Simulation summary

Ag₂HgSnS₃Te [Cm] by GGA-PBEsol → mean nearest-neighbour (NN) distance of silver for a coordination number of 4 2.563 angstrom
Ba₂Lu₂CuAgS₆ [Amm2] by GGA-PBEsol → mean nearest-neighbour (NN) distance of silver for a coordination number of 4 2.472 angstrom
CuAgZnBr4 [P222] by GGA-PBEsol → mean nearest-neighbour (NN) distance of silver for a coordination number of 4 2.649 angstrom
AgAuO₃ [Cc] by HSE → mean nearest-neighbour (NN) distance of silver for a coordination number of 4 2.019 angstrom, mean nearest-neighbour (NN) distance of gold for a coordination number of 4 1.990 angstrom
Cu₃AgGe₂S₆ [P1] by r²SCAN → mean nearest-neighbour (NN) distance of silver for a coordination number of 4 2.506 angstrom